Simulation summary

Formula & Space group & Method & Remark & Result \\
\hline
trinickel silicide (Ni$_3$Si) & Pm$\bar{3}$m & PBEsol + defect scattering theory & not checked against measurements; may not be converged with the cell's size & residual resistivity per at.% excess Si in the dilute limit, with Si_Ni antisite defects 56.1 micro-ohm cm \\
lutetium monosilicide (LuSi) & Cmcm & RPBE + defect scattering theory & not checked against measurements; this defect holds the excess only below a site fraction of about 4e-10 at 400 °C & vacancy resistivity per at.% of Si in excess of stoichiometry, dilute limit, for vacant Lu sites 82.0 micro-ohm cm \\
scandium monosilicide (ScSi) & Cmcm & PBEsol + defect scattering theory & not checked against measurements; this defect holds the excess only above a site fraction of about 5e-15 at 400 °C & ρ$_0$ per at.% of excess Si, dilute limit, excess accommodated by off-center Si_Sc antisites 37.0 micro-ohm cm \\
YSi & Cmcm & r2SCAN + defect scattering theory & not checked against measurements; this defect holds the excess only above a site fraction of about 2e-10 at 400 °C & ρ$_0$ per at.% of excess Si, dilute limit, excess accommodated by off-center Si_Y antisites 48.8 micro-ohm cm \\
cobalt monosilicide (CoSi) & P2$_1$3 & RPBE + defect scattering theory & not checked against measurements; only the initial slope, as a whole at.% may add far less & vacancy resistivity per at.% of Si in excess of stoichiometry, dilute limit, for vacant Co sites 254 micro-ohm cm \\
ZrSi & Cmcm & r2SCAN + defect scattering theory & not checked against measurements; this defect holds the excess only below a site fraction of about 2e-10 at 400 °C & vacancy resistivity per at.% of Si in excess of stoichiometry, dilute limit, for vacant Zr sites 110 micro-ohm cm \\
tantalum disilicide (TaSi$_2$) & P6$_2$22 & RPBE + defect scattering theory & not checked against measurements & vacancy resistivity per at.% of Si in excess of stoichiometry, dilute limit, for vacant Ta sites 101 micro-ohm cm \\
Rh$_2$Si & Pnma & PBEsol + defect scattering theory & not checked against measurements; this defect holds the excess only above a site fraction of about 2e-08 at 400 °C & Δρ$_0$ per at.% excess Si, Si_Rh(4c) antisite-compensated, dilute limit, site with NN Si at 2.47 Å 54.4 micro-ohm cm \\
rhodium monosilicide (RhSi) & Pnma & RPBE + defect scattering theory & not checked against measurements; this defect holds the excess only below a site fraction of about 2e-10 at 400 °C; only the initial slope, as a whole at.% may add far less & vacancy resistivity per at.% of Si in excess of stoichiometry, dilute limit, for vacant Rh sites 186 micro-ohm cm \\
diplatinum silicide (Pt$_2$Si) & I4/mmm & PBEsol + defect scattering theory & not checked against measurements; this defect holds the excess only below a site fraction of about 1e-04 at 400 °C; spin-orbit coupling would change it & vacancy resistivity per at.% of Si in excess of stoichiometry, dilute limit, for vacant Pt sites 20.1 micro-ohm cm \\
palladium monosilicide (PdSi) & Pnma & r2SCAN + defect scattering theory & not checked against measurements; this defect holds the excess only above a site fraction of about 2e-02 at 400 °C & residual resistivity per at.% excess Si in the dilute limit, with Si_Pd antisite defects 32.2 micro-ohm cm \\